First-principles data

crystal, space group, theory, per cent change in a-axis length for a unit-cell volume change of 1 per cent, axial strain εc (%) at a volume strain of 1%
Ho2OSeF2, P63/m, r2SCAN, 0.38, 0.23
tetragonal Ga3CuAs2Se2, P-4m2, r2SCAN, 0.33, 0.34